DFT results

DFT-PBEsol run on c-In2O3, interstitial Si, defect charge of +4 finished: Si self-force constant along the softest principal axis = 39.2 eV/Å², intermediate principal value of the onsite force-constant tensor Φ_ii of the silicon atom = 43.3 eV/Å², Si self-force constant along the stiffest principal axis = 46.0 eV/Å²